DFT results

- Sc-substituted wurtzite AlN (16.7% cation-site substitution), (0001) growth plane, -3% biaxial strain, disorder represented by a single quasi-random Al40Sc8N48 supercell: DFT-r2SCAN (remark: not checked against measurements) static relative permittivity εr normal to c at constant strain 8.33, low-frequency dielectric constant for E ∥ c, clamped cell 9.92
- fluorinated monoclinic HfO2(-111), with 18.3 F per nm², one impact of a neutral 15 eV Ar atom, incident along the normal, aimed at a point 0.1 Å from the highest Hf atom, on a line that passes 0.54 Å from F 1.8 Å above the top and 0.10 Å from Hf at the top, slab at 0 K, at the moment of the greatest force on the projectile: RPBE on r2SCAN geometries (remark: not checked against measurements; one trajectory, not a mean) potential energy U, with U = 0 for the slab at rest and the projectile infinitely far away 5.81 eV
- Si0.5Ge0.5(100)-(2×1) with the dangling bond of each dimer atom saturated by one Cl, reaction Cl* + GeH4 → H* + GeH3Cl, simulation cell cross-section 1.22 nm²: r2SCAN+rVV10 (remark: one random arrangement of the alloy) product-state length of the newly formed H–Ge bond 1.53 angstrom
- the gas-phase reaction SiCl3(NHEt) → SiHCl3 + HN=CHMe: ωB97M(2)//PBE0-D3(BJ) (remark: not checked against measurements) reaction enthalpy ΔHr at T = 298 K 165.3 kJ mol⁻¹
- regular C-C bond near the SiO2/4H-SiC interface (polar faces, model 4), 1.1 Å into the 4H-SiC from interface 1, the Si face, (0001), of 4H-SiC against SiO2, total charge 0, reaction: C-C + NH3 → C-NH2 + H-C: DFT-HSE06 (remark: one path at one site in one model; not checked against measurements) Ea (forward) 3.29 eV, Ea,rev 2.07 eV, energy of reaction (final minus initial state) 1.22 eV
- gas-phase dissociation SiF3(NEtMe) → SiF3 + NEtMe: ωB97M-V//ωB97X-D3(BJ) (remark: not checked against measurements) 0 K bond dissociation energy 4.56 eV
- hydroxylated m-ZrO2(001) at a bridging OH coverage of 7.5 nm⁻², surface O atom (bonded to H and 2 Zr; donating an H bond to O; 0.7 Å below the surface's top heavy atom; one of 4 alike): r2SCAN ΔSCF on r2SCAN+rVV10 geometries (remark: its lab check passed, but had no case like this) O 1s core-electron binding energy (CEBE) relative to vacuum after calibration to a single measured line 536.41 eV, O 1s binding energy shift relative to the substrate peak 1.38 eV, initial-state O 1s chemical shift referenced to the substrate signal 0.35 eV, O 1s final-state shift vs. the substrate line 1.03 eV
- α-GeSe [Pnma], Sb on Ge's site, with the pure elements as reservoirs: DFT-HSE06 (remark: not checked against measurements) formation energy ΔEf with the Fermi level at the center of the bandgap 0.45 eV, preferred defect charge q with the electron chemical potential at mid-gap 1 e, defect formation energy ΔHD,q (q = +1, EF = EV) -0.23 eV, defect formation energy ΔHD,q (q = -1, EF = EV) 1.97 eV
- monoclinic Ga2O3, Si-O pair (Si_Ga–O_i), charge 0, spin 1/2, on the Ga site with 4 O at a mean 1.84 Å, about C1 symmetry, nucleus: O with 1 Si at 1.76 Å, 2 Ga at 1.92 to 2.02 Å and 1 O at 2.01 Å, 2.01 Å from the atom with the most spin: DD-PBE0 on HSE06 geometries (remark: this charge is never the stable one; the sign means little, as η is near 1) CQ(¹⁷O) -2.29 MHz
- 56.4°[111] (-5 9 -4)/(-18 7 11) ATGB in fcc Cu: LAK + Landauer transport (remark: the same calculation in r2SCAN missed its lab check; a lower structure may exist; may depend on the cell's size; may not be converged) RA 0.159 fΩ m², mean electron reflectivity seen from the (-5 9 -4) grain 15.0 %, mean electron reflectivity seen from the (-18 7 11) grain 15.5 %, Landauer–Büttiker conductance per unit area 0.9571 ×10¹⁵ S/m²
- a-Si3N4 with an areal density of 4.3 per nm² for NH2 and 4.3 per nm² for NH, reaction N-H* + Ru(cymene)(chd) → N-Ru(cymene)(chd·H)* (Ru(cymene)(chd) = (1,3-cyclohexadiene)(p-cymene)ruthenium), supercell area 1.16 nm², p_gas = 10 Pa: transition-state theory on r2SCAN+rVV10 (remark: this method missed its lab check on sticking probabilities; a lower path may exist; crowded by its periodic images; its edge-sharing tetrahedra may be unusually reactive; one patch of a glass that a learned potential made; the slab has a lower form) activation energy for reaction out of the adsorbed state from the Arrhenius equation at 250 °C 1.56 eV, log10(ν / s⁻¹) of the reaction out of the adsorbed state at 250 °C 13.6, log10[k(250 °C)/s⁻¹] for the adsorbed precursor state reacting -1.4, log10 kr (reverse reaction, kr in s⁻¹) at 250 °C 7.0, log10 of the forward rate per site in s⁻¹ at 250 °C, ignoring the reverse reaction -6.7
- NiAl [Pm-3m, no. 221], substitutional Mn on the Al site: RPBE + defect scattering theory (remark: not checked against measurements) residual resistivity increase per at.% of defects, dilute limit 3.05 μΩ cm per at.%
- aqueous cleavage of the Si-Sb bond of SiH2(OH)-SbH2 (a cluster model of antimony-doped silicon) by OH⁻, 3 added explicit waters, c(etchant) = 1 mol/L, along the associative path: ωB97M-V/SMD//B3LYP-D4 (remark: this method missed its lab check) electronic energy ΔE of the prereaction complex referenced to the free reactants -74.4 kJ mol⁻¹, electronic energy of TS1 (Si–O bond formation) relative to the isolated reactants -27.7 kJ mol⁻¹, electronic energy of intermediate 1 (adduct) referenced to the infinitely separated reactants -68.4 kJ mol⁻¹, electronic energy ΔE of the second TS (rupture of the Si–Sb bond) measured from the separated reactants -67.3 kJ mol⁻¹, ΔEel(separated reactants → IM2, bond broken and new group on the central atom) -124.5 kJ mol⁻¹, relative electronic energy of TS3 (H transfer, separated reactants set to zero) -78.2 kJ mol⁻¹
- 2H-WS2 (P63/mmc) doped on the S site to Br/(Br + S) = 6.25% (2.3×10²¹ cm⁻³), bulk layered structure, periodically repeated neutral impurities, r2SCAN+rVV10 lattice of the pure host, spin-orbit coupling not included: HSE06 on r2SCAN+rVV10 geometries (remark: this method missed its lab check) calculated doping-induced band gap change between the host-like band edges -0.292 eV
- Ru [P6_3/mmc, no. 194], adsorbed atomic O on the (0001) surface, unreconstructed vicinal (01-19), alternating A/B steps, avg. terrace width 10.5 Å, O site: hcp at close-packed A step (square microfacet), coordination: 2 Ru (edge) + 1 Ru (terrace), step coverage: 1 O/8.1 Å: DFT-PBEsol (remark: not checked against measurements) relative energy ΔE with respect to the most favorable terrace site -0.03 eV
- interstitial Cl in amorphous In-Ga-Zn oxide (In:Ga:Zn = 2:1:2), Fermi level at the conduction band minimum, against ½Cl2: HSE06 (relaxed in HSE06) (remark: a learned potential made the glass; not checked against measurements) site-to-site variation (standard deviation) of ΔHf for the defect with charge -1 0.45 eV
- NH2N* → NH2* + N* on Mo(321): RPBE//rev-vdW-DF2 (remark: not checked against measurements) energy change of the surface reaction, each species adsorbed on its own -2.43 eV
- monoclinic (P21/c) ZrO2 with Y on 12.5% of the cation sites and compensating vacancies on 3.12% of the O sites, with the dopants clustered on neighbouring sites, unstrained Zr28Y4O62 supercell: r2SCAN+rVV10 density ρ 5.651 g cm⁻³, effective polar phonon frequency 342 cm^-1
- vapor-phase elimination of atomic H from C2H5 to give CH3CH, parent molecule: ethyl radical: r2SCAN-D4//ωB97X-D3(BJ) (remark: not checked against measurements; a ground state's spin is unsure) 0 K bond dissociation energy 4.45 eV
- gaseous FeO⁻, quartet, anion of: iron monoxide: ωB97M-V//ωB97X-D3(BJ) (remark: spin-contaminated) sextet energy relative to the quartet (without ZPE) 0.24 eV
- one extra H2O molecule (intact or dissociated into two OH groups) in amorphous In-Ga-Zn-O (In:Ga:Zn = 1:2:1), charge 0, as two hydroxyls, with O bonded to Ga at 1.83 Å, In at 2.09 Å, and O bonded to In at 2.13 Å, In at 2.28 Å: DFT-r2SCAN (remark: a learned potential made the glass) highest harmonic frequency from a partial Hessian of the defect atoms only 3732 cm^-1, mean Bader atomic charge QB of the specified O atoms -1.27 e
- gas-phase reaction SiMe3(dmae) → SiMe3 + dmae, dmae: 2-dimethylaminoethoxo: a collision-limit estimate on r2SCAN-D4//PBE0-D3(BJ) (remark: not checked against measurements) upper-bound log10 k(p→∞) at 200 °C, with k in s⁻¹ -27.6, upper-bound log10 k(p→∞) at 300 °C, with k in s⁻¹ -19.2, upper-bound log10 k(p→∞) at 400 °C, with k in s⁻¹ -13.3
- gaseous IrO2, name: iridium dioxide: ωB97M-V without VV10//ωB97X-D3(BJ) (remark: not checked against measurements) rotationally averaged electronic polarisability in the static limit 6.06 Å³
- amorphous Al2O3 with no terminating surface groups, reaction [C4H12NSi]* + MoCl5 → Cl* + [C4H12NSi]MoCl4* at a full inhibitor layer of (dimethylamino)trimethylsilane (bound by SiMe3(NMe2) → SiC4H12N* + CH3*; 0.9 per nm²), simulation cell cross-section 1.11 nm²: rev-vdW-DF2//r2SCAN+rVV10 (remark: not checked against measurements; from a constrained structure, not a true saddle; one patch of a glass that a learned potential made; the true top may be higher) TS energy relative to separated reactants 0.37 eV, reaction barrier from the adsorbed state 1.65 eV
- zinc-blende GaP [F-43m], C on Ga's site, charge +1, no free-carrier scattering, 1e20 defects/cm³: r2SCAN + T-matrix and Boltzmann transport (remark: this method missed its lab check on dopants that give free carriers; the defect's scattering is probably a little low) relative lowering of the 300 K lattice thermal conductivity 44 %, defect contribution to the thermal resistivity at 300 K 7.5 m K/kW
- Si(110), with one F on each top Si atom, etch step (*Si)(*SiF)SiF2 + HF(g) → (*Si)SiF3 + *SiHF (HF breaking the Si-Si chain bond; once the site has reacted with 1 F2), 1.25 nm² cell: r2SCAN+rVV10 ΔE_ZPE, adsorbed reactant to TS -0.10 eV, ZPE correction to ETS (referenced to the separated reactants) -0.04 eV, change in zero-point energy upon adsorption, before reaction 0.06 eV, ZPE correction to the reaction energy (separated reactants → product) 0.07 eV
- the gas-phase dissociative ionization e⁻ + FeH(CO)3 → Fe(CO)3 + H⁺ + 2 e⁻: ωB97M-V//ωB97X-D3(BJ) (remark: not checked against measurements) 0 K thermochemical limit for the reaction 16.11 eV
- InGaZnO4 [P2/m, no. 10], Mg-Zn pair (Mg_Zn–Zn_Ga), Ga and Zn ordered in rows, charge 0, spin 1/2, about C1 symmetry, nucleus: O with 1 Ga at 1.94 Å, 1 Mg at 2.04 Å and 1 Zn at 2.08 Å, with the most spin: DFT-HSE06 isotropic hyperfine interaction with the oxygen-17 nucleus -51.2 MHz, anisotropic part b of the ¹⁷O hyperfine interaction (A∥ = a_iso + 2b) -120 MHz, CQ(¹⁷O) -12.7 MHz, EFG asymmetry parameter η 0.28, atomic spin population (Voronoi partitioning) 0.782 electrons, s-orbital spin population in the atom's PAW sphere 0.012 electrons
- Mg_Hf + V_O complex at the (010)-plane 180° domain wall in Pca2₁ orthorhombic Hf0.5Zr0.5O2, cations ordered in alternating (001) layers, Pbca-type wall reversing the tetragonal pattern but keeping polar-layer registry, q = 0 complex involving a 3-coordinate O site, at (0, 0, 0) and (0.25, -0.25, 0.25) in the paraelectric parent cell, one per 53 Å² of wall, switching path with O going through the cation plane: r2SCAN on r2SCAN+rVV10 geometries (remark: not checked against measurements) energy barrier for the domain wall to step through the defect in the easier direction 0.953 eV, activation energy of the single wall step that crosses the defect, taken in the harder direction 1.041 eV, overall activation energy for the domain wall to cross the defect, easier direction 1.003 eV, overall energy barrier for the domain wall to pass the defect, harder direction 1.041 eV, intrinsic domain-wall motion barrier (no defect) for the same wall area 0.774 eV
- TiTaN2 [I4_1/amd, no. 141], interstitial Ru (Ru_i) diffusion, ordered alloy: optB86b-vdW on r2SCAN geometries (remark: not checked against measurements) migration barrier Em (∥ [010]) 0.72 eV, migration energy for three-dimensional diffusion 0.82 eV, solution energy at the highest saddle point, relative to bulk Ru 8.82 eV
- clean W(110), reaction [C2H5O]* + MoCl5 → Cl* + [C2H5O]MoCl4 at a full inhibitor layer of ethanol (bound by EtOH → C2H5O* + ½ H2; 6.7 per nm²), simulation cell cross-section 1.48 nm²: r2SCAN+rVV10 (remark: not checked against measurements; other bonds change too) energy of the adsorbed products relative to the separated reactants -2.06 eV
- non-crystalline In–Ga–Zn oxide with [In]:[Ga]:[Zn] = 1:4:1, O atom (bonded to 2 Ga and 1 Zn at 1.85 to 2.00 Å), undefected host, quenched structure no. 2: LAK on r2SCAN geometries (remark: such values missed their lab check; a learned potential made the glass) NQCC C_Q for ¹⁷O 3.52 MHz